First-principles data

Crystal  System  Method  Remark  Result
hydroxylated α-cristobalite SiO2(101) (single silanols, 4.9 OH/nm²)  reaction O-H* + BCl3 + NMe3 → O-BCl2* + NMe3·HCl (first ligand exchange), 1.63 nm² cell  HSE06-D3(BJ)//r²SCAN+rVV10 with a ωB97M-V cluster correction  r2SCAN+rVV10 missed its lab check on barriers; a higher saddle may lie on the way; other bonds change too  activation barrier (from the adsorbed state) 0.91 eV; transition-state energy (relative to the separated reactants) -1.32 eV; reverse barrier (from an intermediate) 1.63 eV; overall barrier (largest rise from any state to a later one, desorption included) 1.63 eV
otherwise clean Ge (001)-2×1 surface with −3.0% in-plane lattice strain  reaction SiH2Cl* → SiH2* + Cl* (decomposition of an adsorbed fragment; the group's Cl moves to a surface Ge atom that is three or more bonds from its site, and its Si atom bonds to a surface Ge atom that is two bonds from its site) at the two atoms of one dimer (Ge-SiH2Cl and Ge-Cl), 2.41 nm² cell  HSE06-D3(BJ)//r²SCAN+rVV10  r2SCAN+rVV10 missed its lab check on barriers; a higher saddle may lie on the way; a state with two lone dangling bonds may have a lower, spin-polarized form; other bonds change too; the reference surface relaxed to a lower form  activation barrier 1.38 eV; reverse barrier 0.73 eV
(0001) surface of β-Si3N4 terminated by NH2 (6.0 nm⁻²) and NH (6.0 nm⁻²)  etch step (*N)2(*NH)Si(OCH3) + H2O(g) → (*N)2(*NH)Si(OH) + CH3OH(g) (H2O replacing OCH3), 1.50 nm² cell  HSE06-D3(BJ)//r²SCAN+rVV10 with a ωB97M-V cluster correction  r2SCAN+rVV10 missed its lab check on barriers; a lower path may exist  activation barrier (from the adsorbed state) 2.62 eV; transition-state energy (relative to the separated reactants) 2.14 eV; reverse barrier (from the adsorbed products) 2.90 eV
β-ZrF4(100) plus one ZrF4 formula unit  ligand transfer F* + AlCl3 → Cl* + AlFCl2, which hands Cl to the added Zr atom (originally bonded to 6 F), 1.54 nm² cell  ωB97M-V//r²SCAN+rVV10  r2SCAN+rVV10 missed its lab check on barriers; a lower path may exist  activation barrier (from the adsorbed state) 0.85 eV; transition-state energy (relative to the separated reactants) -1.12 eV; reverse barrier (from the adsorbed products) 0.12 eV; overall barrier (largest rise from any state to a later one, desorption included) 2.06 eV